| formula | space group | system | functional | remark | result |
|---|---|---|---|---|---|
| niobium diselenide (NbSe2) | R-3m | - | LDA | - | lowest zone-center optical phonon frequency (negative if imaginary) 150.2 cm^-1 |
| MgAs2O6 | P-31m | under uniaxial strain of -1.6% in the [11-20] direction | HSE06 | - | lowest zone-center optical phonon frequency (negative if imaginary) 204.3 cm^-1 |
| brookite (titanium dioxide) | - | [100], [001] shear strain component = +4.5% | GFN1-xTB (tight binding) | - | lowest zone-center optical phonon frequency (negative if imaginary) 84.69 cm^-1 |
| LiIrSe2 | R-3m | on the lattice of LiIrS2 | BEEF-vdW | doubtful: the result may have an error that comes from the set-up or the analysis | lowest zone-center optical phonon frequency (negative if imaginary) 161.0 cm^-1 |
| SnGeSi | C2/m | - | GFN1-xTB (tight binding) | - | lowest zone-center optical phonon frequency (negative if imaginary) 49.14 cm^-1 |
| ordered MgTe0.25Se0.75 | Pm-3m | (111)-plane biaxial strain: +2%, cell clamped out of plane | HISS | - | lowest zone-center optical phonon frequency (negative if imaginary) 55.17 cm^-1 |
| PbBi2S4 | R-3m | - | r²SCAN+rVV10 | - | lowest zone-center optical phonon frequency (negative if imaginary) 31.08 cm^-1 |
| MoAu3 | R-3m | - | HSE06 | - | lowest zone-center optical phonon frequency (negative if imaginary) 39.98 cm^-1 |
| Sc5Y3N8 | P4mm | - | PET-MAD-S 1.6 (machine-learned potential) | - | lowest zone-center optical phonon frequency (negative if imaginary) 93.95 cm^-1 |
| HfNbRh6 | P4/mmm | - | PET-OMat-S (machine-learned potential) | - | lowest zone-center optical phonon frequency (negative if imaginary) 114.5 cm^-1 |
| BaHBrCl | Pm | pressurized to 2 GPa | HSE06 | - | lowest zone-center optical phonon frequency (negative if imaginary) 49.01 cm^-1 |
| Ti3Cr2 | R-3m | - | LDA | - | lowest zone-center optical phonon frequency (negative if imaginary) 175.6 cm^-1 |
| Ca4Po3Te | Pm-3m | (001)-plane biaxial strain: +3.6% | PBEsol | - | lowest zone-center optical phonon frequency (negative if imaginary) 37.76 cm^-1; ε_∞ (isotropic average) 7.506; polarization-averaged long-wavelength refractive index 2.740 |
| ZrW2Mo5 | I4/mmm | constrained to the TaW2Mo5 lattice | PET-OMat-S (machine-learned potential) | - | lowest zone-center optical phonon frequency (negative if imaginary) 124.3 cm^-1 |
| ZrTa2Ge2Si4 | C222 | - | PBEsol | - | lowest zone-center optical phonon frequency (negative if imaginary) 91.73 cm^-1; dimensionless electron–phonon coupling λ_el-ph 0.241; mean free path of electrons at 300 K 16.40 nm |
| Ti3Pb | P63/mmc | - | r²SCAN | - | lowest zone-center optical phonon frequency (negative if imaginary) 66.37 cm^-1 |
| CdZn3SnO6 | R3m | - | r²SCAN | - | lowest zone-center optical phonon frequency (negative if imaginary) 43.58 cm^-1 |
| Cs2LiAlCl6 | Fm-3m | pressurized to 0.5 GPa | r²SCAN | - | lowest zone-center optical phonon frequency (negative if imaginary) 63.56 cm^-1; ε_∞ (isotropic average) 2.898; polarization-averaged long-wavelength refractive index 1.702; optical anisotropy Δn (n_e − n_o) 0.000 |
| Ca2Cu2PAs | P-6m2 | +1.6% uniaxial strain along [1-100] | PBEsol | - | lowest zone-center optical phonon frequency (negative if imaginary) 90.25 cm^-1 |
| Ba3Au2Hg2As4 | P-3m1 | - | r²SCAN | - | lowest zone-center optical phonon frequency (negative if imaginary) 23.11 cm^-1 |
| BaMgIn3 | I-4m2 | (001)-plane biaxial strain: -1% | r²SCAN | - | lowest zone-center optical phonon frequency (negative if imaginary) 51.79 cm^-1 |
| PdCuAsO | P4/nmm | - | HSE06 | - | lowest zone-center optical phonon frequency (negative if imaginary) 15.97 cm^-1 |
| In2BNP2 | Cm | - | PET-OMat-S (machine-learned potential) | - | lowest zone-center optical phonon frequency (negative if imaginary) 79.55 cm^-1 |
| Cd2Si2PSbAs2 | C2 | - | PBEsol | - | lowest zone-center optical phonon frequency (negative if imaginary) 44.12 cm^-1 |